Simulation summary

Calculations on TiNbC in I41md with r2SCAN yield a phonon contribution to the basal-plane electrical resistivity at 300 K of 34.06 micro-ohm cm, a phonon-induced electrical resistivity in the c direction at 300 K of 41.43 micro-ohm cm, an electron-phonon coupling constant λ of 0.439 and an electronic mean free path at T = 300 K of 3.910 nm.